Simulation summary

Within CHGNet 0.3.0+D3(BJ) (machine-learned potential), MgBeGe2P4 (space group I-4) (-3.6% biaxial strain in the (001) plane) is found to have an E_strain of 4.394 meV/atom and an average in-plane normal stress (+ tensile, − compressive) of -1.180 GPa.

rhombohedral BiAlO3 (+2.4% biaxial (11-20) strain at constant perpendicular cell length) was studied in r²SCAN, where its E_strain equals 11.21 meV/atom and its average in-plane normal stress (+ tensile, − compressive) equals 6.228 GPa.

rhombohedral Al2PSb (space group R3m, No. 160) (-4.5% biaxial (10-10) strain at constant perpendicular cell length) was studied in PET-OMAD-S+D3(BJ) (machine-learned potential), where its E_strain equals 51.81 meV/atom and its average in-plane normal stress (+ tensile, − compressive) equals -8.430 GPa.

Within r2SCAN+rVV10, rhombohedral InAl4N2P3 (space group R3m, No. 160) (+3% biaxial (10-10) strain at constant perpendicular cell length) is found to have an E_strain of 23.93 meV/atom and an average in-plane normal stress (+ tensile, − compressive) of 6.920 GPa.

Within r²SCAN, TiSi2C3 (space group P3m1) (-3% uniaxial strain along [0001], other dimensions held) is found to have an E_strain of 14.70 meV/atom and a σ_uniaxial (tensile > 0) of -14.06 GPa.

thortveitite-type indium digermanate (space group C2/m, No. 12) (strained +1.2% in shear between [100] and [010]) was studied in r²SCAN, where its E_strain equals 0.295 meV/atom and its shear stress σs equals 0.607 GPa.

orthorhombic zinc germanium dinitride (space group Pna2_1, No. 33) (+2.25% biaxial (001) strain at constant perpendicular cell length) was studied in MACE-MPA-0 (machine-learned potential), where its E_strain equals 15.24 meV/atom and its average in-plane normal stress (+ tensile, − compressive) equals 8.643 GPa.

cubic TaNi5 (space group F-43m, No. 216) (-2.4% strain applied along the [111] axis) was studied in EAM (force field), where its E_strain equals 4.128 meV/atom and its σ_uniaxial (tensile > 0) equals -4.660 GPa.

Within r²SCAN, MgZnSe2 (space group P-4m2) (+0.75% biaxial strain in the (001) plane) is found to have an E_strain of 0.542 meV/atom and an average in-plane normal stress (+ tensile, − compressive) of 0.491 GPa.

Within r²SCAN, Be2SnGeP4 (space group I-4) (-1.5% biaxial strain in the (001) plane) is found to have an E_strain of 4.360 meV/atom and an average in-plane normal stress (+ tensile, − compressive) of -2.550 GPa.

Within EAM (force field), L12 Au3Cu (-1.5% strain applied along the [111] axis) is found to have an E_strain of 1.601 meV/atom and a σ_uniaxial (tensile > 0) of -2.276 GPa.

Within GFN1-xTB (tight binding), h-boron nitride (space group P6_3/mmc, No. 194) (-0.75% strain applied along the [1-100] axis) is found to have an E_strain of 1.262 meV/atom and a σ_uniaxial (tensile > 0) of -5.796 GPa.

tetragonal MgZnS2 (space group P-4m2, No. 115) (biaxial ε∥ = -1%, (001) plane) was studied in r²SCAN, where its E_strain equals 1.010 meV/atom and its average in-plane normal stress (+ tensile, − compressive) equals -0.750 GPa.

hexagonal Ga2TeSe (space group P-6m2, No. 187) (uniaxially strained by +2.4% along [11-20], zero transverse strain) was studied in PET-OMAD-S+D3(BJ) (machine-learned potential), where its E_strain equals 3.678 meV/atom and its σ_uniaxial (tensile > 0) equals 1.885 GPa.

Within r²SCAN, palmierite-type Ba3Nb2O8 (space group R-3m) (-2.4% biaxial strain in the (0001) plane) is found to have an E_strain of 6.586 meV/atom and an average in-plane normal stress (+ tensile, − compressive) of -2.611 GPa.

Within PET-MAD-S 1.6 (machine-learned potential), tetragonal LuScAs2O8 (space group I-4m2, No. 119) (strained +1.5% in shear between [001] and [100]) is found to have an E_strain of 0.662 meV/atom and a shear stress σs of 1.174 GPa.

C40 chromium disilicide (space group P6_222, No. 180) (biaxial ε∥ = -0.5%, (0001) plane) was studied in r²SCAN, where its E_strain equals 0.858 meV/atom and its average in-plane normal stress (+ tensile, − compressive) equals -2.404 GPa.

Ca4Bi2O (space group I4/mmm) (+2.25% shear strain between [001] and [110]) was studied in MACE-MPA-0 (machine-learned potential), where its E_strain equals 1.323 meV/atom and its shear stress σs equals 0.682 GPa.

Within PET-OMat-S (machine-learned potential), cubic zinc monoselenide (-0.5% strain applied along the [110] axis) is found to have an E_strain of 0.147 meV/atom and a σ_uniaxial (tensile > 0) of -0.391 GPa.

Within rev-vdW-DF2, MoTe2 (space group P-6m2) (+2% biaxial strain in the (0001) plane) is found to have an E_strain of 9.000 meV/atom and an average in-plane normal stress (+ tensile, − compressive) of 2.523 GPa.

Within LDA, Ca2NI (space group P63/mmc) (+1% biaxial strain in the (10-10) plane) is found to have an E_strain of 1.653 meV/atom and an average in-plane normal stress (+ tensile, − compressive) of 1.213 GPa.

Within r²SCAN, rhombohedral Li3MoO3F3 (space group R3, No. 146) (biaxial ε∥ = -2%, (0001) plane) is found to have an E_strain of 4.007 meV/atom and an average in-plane normal stress (+ tensile, − compressive) of -3.263 GPa.

Within SevenNet-l3i5 (machine-learned potential), rock-salt InN (space group Fm-3m) (-1.5% uniaxial strain along [110]) is found to have an E_strain of 2.083 meV/atom and a σ_uniaxial (tensile > 0) of -3.441 GPa.

CuNiGe3O8 (space group Cm) (-2.25% biaxial strain in the (100) plane) was studied in PET-OMat-S (machine-learned potential), where its E_strain equals 13.21 meV/atom and its average in-plane normal stress (+ tensile, − compressive) equals -9.040 GPa.

Within PET-OMAD-S (machine-learned potential), α-germanium(II) telluride (space group R3m, No. 160) (+1% strain applied along the [11-20] axis) is found to have an E_strain of 0.486 meV/atom and a σ_uniaxial (tensile > 0) of 0.572 GPa.

Within r²SCAN, α-ZnP2 (space group P43212) (+1% biaxial strain in the (001) plane) is found to have an E_strain of 1.785 meV/atom and an average in-plane normal stress (+ tensile, − compressive) of 1.434 GPa.

cinnabar CdTe (space group P3121) (+2.4% biaxial strain in the (10-10) plane, other dimensions held) was studied in PBEsol, where its E_strain equals 11.09 meV/atom and its average in-plane normal stress (+ tensile, − compressive) equals 2.300 GPa.

Within PBEsol, triclinic RbLi2BiBr3Cl3 (space group P1, No. 1) (biaxial ε∥ = -0.5%, (100) plane) is found to have an E_strain of 0.119 meV/atom and an average in-plane normal stress (+ tensile, − compressive) of -0.123 GPa.

monoclinic ScInW2N6 (space group Pm, No. 6) (biaxial ε∥ = -1%, (100) plane) was studied in vdW-DF3-opt2, where its E_strain equals 1.976 meV/atom and its average in-plane normal stress (+ tensile, − compressive) equals -2.002 GPa.

Within r²SCAN, rock-salt yttrium(III) nitride (+1.5% biaxial (001) strain at constant perpendicular cell length) is found to have an E_strain of 8.252 meV/atom and an average in-plane normal stress (+ tensile, − compressive) of 5.750 GPa.

monoclinic InBiO4 (space group P2/c, No. 13) (+3% biaxial (001) strain at constant perpendicular cell length) was studied in PBEsol, where its E_strain equals 20.75 meV/atom and its average in-plane normal stress (+ tensile, − compressive) equals 7.866 GPa.

tetragonal MgZnPb2As4 (space group I-4, No. 82) (-1.2% strain applied along the [100] axis) was studied in HSE06, where its E_strain equals 0.795 meV/atom and its σ_uniaxial (tensile > 0) equals -0.662 GPa.